Simulation summary

A niobium substitutional on silicon (Nb_Si) in 4H-silicon carbide (ground-state structure at each charge state q) was studied in DD-r2SCAN (remark: not checked against measurements), where its lowest principal value of the defect elastic dipole, q = -1, Fermi energy at the valence-band maximum (expansion positive) equals 10.4 eV, its intermediate principal value of the elastic dipole tensor (positive = expansive) for charge state -1, Fermi level at the VBM equals 16.9 eV and its largest eigenvalue of the defect force-dipole tensor at charge -1, with the Fermi level at the valence band edge (positive when the defect expands the lattice) equals 16.9 eV.
Within HSE06 ΔSCF on r2SCAN+rVV10 geometries, a surface Hf atom (bonded to 4 O, 2 F and H; 1.1 Å below the adsorbate-free surface's top heavy atom) beside intact adsorbed B2H6 on fluorinated monoclinic HfO2(001), with 7.6 bridging F per nm² (coverage 0.95 per nm²) (remark: its lab check passed, but had no case like this; one of several forms of this termination; the surface is metastable, as it has a lower form; its calibration, in a metal, may not carry over; at best metastable, as a reacted form is lower; less sure for a transition metal in a compound) is found to have an EB(Hf 4f7/2) (adsorbate-free surface E_vac = 0, calibrated to one experimental line) of 22.76 eV.
Within harmonic transition-state theory on rev-vdW-DF2, CH3OH* → CH3O* + H* on acac-precovered Rh(211) (1.7 acac/nm²) (1.78 nm² cell, acac: acetylacetonate) (remark: this method missed its lab check on clean surfaces' barriers; the barrier may be too high, as the path starts above the reactants' lowest state; any barrier to entering the layer is left out) is found to have a log10 of the reactive sticking coefficient at 300 °C, neglecting site blocking by the layer of -0.4.
A gain peak (mostly the Si-H stretch of SiH bonded to three Si) in the infrared difference spectrum (after less before, reacting groups only, field normal to the surface, 20 cm-1 line width) of the step SiHCl3(g) → SiHCl2* + Cl* (at two neighbouring top atoms (bare Si and bare Si)) on H/Si(111) (H-capped everywhere but the reacting site) (A_cell = 1.2 nm²) was studied in r2SCAN+rVV10 (remark: the product may have lower forms), where its harmonic vibrational wavenumber ν̃ equals 2184 cm-1.
Within PBEsol ΔSCF on r2SCAN geometries, As on Ga's site next to Mg on Ga's site in zinc-blende GaAs (F-43m) (charge -1, atom: As with 4 As at 2.50 to 2.62 Å, part of the defect) (remark: such values missed their lab check; one k-point can split like atoms by about 0.3 eV; less sure, as charge may have moved towards the hole) is found to have a binding-energy shift of the As 3d photoemission peak from its position in the defect-free material of 0.45 eV.
gaseous MoMe5 (name: pentamethylmolybdenum) was studied in binary-encounter-Bethe (BEB) theory on G0W0 levels//ωB97X-D3(BJ) (remark: not checked against measurements), where its Maxwellian EII rate coefficient at kT_e = 2 eV equals 9.6e-16 m³/s, its Maxwellian EII rate coefficient at kT_e = 3 eV equals 6.6e-15 m³/s, its Maxwellian EII rate coefficient at kT_e = 5 eV equals 3.9e-14 m³/s and its Maxwellian EII rate coefficient at kT_e = 10 eV equals 1.8e-13 m³/s.
Within HSE06, the sulfur-vacancy pair (S_N–v_Ga) in alpha-gallium nitride (charge -1, spin 1/2, about C1 symmetry, nucleus: S with 3 Ga at 2.24 to 2.27 Å, part of the defect, 3.08 Å from the atom with the most spin) (remark: the isotropic part lacks core polarization) is found to have a ³³S Fermi contact hyperfine coupling of 16.3 MHz and a b(³³S) [A∥ = a + 2b] of 2.46 MHz.
the aqueous conversion of [WOF3(OH)(H2O)]⁻ (distorted octahedral, doublet) to [WOF3(OH)]⁻ (trigonal bipyramidal, doublet) (H₂O(l) used to balance the equation) was studied in PBE0-D3(BJ)/SMD//B3LYP-D4 with no outer waters (remark: not checked against measurements), where its standard ΔG at 25 °C equals -2.3 kJ/mol.
Within HISS + one-dimensional multiphonon theory with HSE06 coupling, a sulfur substitutional on oxygen (S_O) in HZO (Pc) (O site, CN = 2 Hf + 2 Zr, ⟨d⟩ = 2.19 Å, M = 1 μB (q = +5) and 0 μB (q = +4), metastable geometry for q = +4) (remark: it has rearranged away from the named sites; one charge is never the lowest (negative U); an unsure charge correction; one vibration describes it poorly; a lower structure may be missing; the host also self-traps holes; the repulsion is overstated; such values missed their lab check badly, and real capture can be far faster) is found to have a σp(T = 300 K) for direct multiphonon capture of a hole at a defect of charge +4 of 1.5e-20 cm².
Within HSE06 on r2SCAN geometries, an In atom (bonded to 5 O; 3.51 Å from the defect) at an O vacancy holding one H (charge -1; as H on metal; the missing O was bonded to 2 In and 1 Ga; nearest metals In at 1.9 Å, In at 1.9 Å, Ga at 1.9 Å, In at 3.3 Å and Ga at 3.5 Å) in a-In-Ga-O (cation ratio In:Ga = 1:2) (remark: such values missed their lab check, which had only other elements; a learned potential made the glass; metals trap two of the electrons, and in HSE06 such forms are almost never as stable as charge +1) is found to have a quadrupole coupling constant C_Q of ¹¹⁵In of -67 MHz.
The reaction Ge-O-H* + LaCp3 → Ge-O-La(C5H5)2* + CpH (next cycle's ligand exchange; following O-H* + GeCl4 → O-GeCl3* + HCl and then O-GeCl3* + H2O → O-GeCl2(OH)* + HCl and then O-GeCl2(OH)* + H2O → O-GeCl(OH)2* + HCl and then O-GeCl(OH)2* + H2O → O-Ge(OH)3* + HCl; the grafted Ge is bonded to one O of the surface) on (101) surface of α-cristobalite SiO2 with 4.9 Q³ silanols per nm² (lateral cell size 1.63 nm²) was studied in transition-state theory on r2SCAN+rVV10 (remark: this method missed its lab check on barriers; the products lie above the transition state), where its log10 of the first-order rate constant in s⁻¹ for barrier crossing from the adsorbed state at 100 °C equals 6.5, its log10 of the first-order rate constant in s⁻¹ for barrier crossing from the adsorbed state at 200 °C equals 7.9, its log10 of the first-order rate constant in s⁻¹ for barrier crossing from the adsorbed state at 300 °C equals 8.8 and its log10 of the first-order rate constant in s⁻¹ for barrier crossing from the adsorbed state at 400 °C equals 9.4.
gaseous SiF3(NCO) (name: trifluoro(isocyanato)silane) was studied in binary-encounter-Bethe (BEB) theory on G0W0 levels//ωB97X-D3(BJ) (remark: not checked against measurements), where its total EI cross section (200 eV) equals 8.69 Å², its total EI cross section (500 eV) equals 5.63 Å² and its total EI cross section (1000 eV) equals 3.56 Å².